formula  case  method  remark  result
(101)-oriented SiO2 in the alpha-cristobalite phase with 4.9 surface F atoms per nm²  etch step (*O)2SiF2 + FNO(g) → (*O)SiF3 + *ONO (FNO breaking the Si-O back bond; once the site has reacted with 1 HF), 1.63 nm² cell  HSE06-D3(BJ)//r2SCAN+rVV10 with a CCSD(T) cluster correction  r2SCAN+rVV10 missed its lab check on barriers; a lower path may exist  activation barrier relative to the adsorbed reactants 0.70 eV; energy of the transition state with respect to the infinitely separated reactants 0.55 eV; reverse activation barrier 0.70 eV; overall energy barrier (largest rise from any state to a later one) 0.70 eV
Si(001)-(2×1):H surface, apart from the reacting sites  reaction PH2* + H* → PH* + H2(g) (elimination from an adsorbed fragment; the group's H leaves with the other site's H, and its P atom bonds to that site) at neighbouring atoms of two dimers in one row (Si-PH2 and Si-H), 2.36 nm² cell  r2SCAN+rVV10  not checked against measurements  Ea 2.38 eV; barrier for the back reaction of the adsorbed products 0.81 eV
β-Si3N4(0001) with NH2 and NH coverages of 6.0 and 6.0 nm⁻²  etch step (*N)2SiF2 + HCOOH(g) → (*N)SiF2(OCHO) + *NH (HCOOH breaking the Si-N back bond; once the site has reacted with 1 HF; the site also has a dative bond to *NH2), 1.50 nm² cell  RPBE//r2SCAN+rVV10  r2SCAN+rVV10 missed its lab check on barriers  activation barrier relative to the adsorbed reactants 4.29 eV; energy of the transition state with respect to the infinitely separated reactants 4.07 eV
hydroxylated α-Al2O3(0001) with 15.3 bridging OH/nm²  reaction O-H* + Zr(NEtMe)4 → O-Zr(NEtMe)3* + HNEtMe (first ligand exchange), 1.37 nm² cell  r2SCAN+rVV10  this method missed its lab check on barriers  activation barrier relative to the adsorbed state 0.46 eV; ETS − E(separated reactants) -0.91 eV; barrier for the back reaction of the adsorbed products 0.01 eV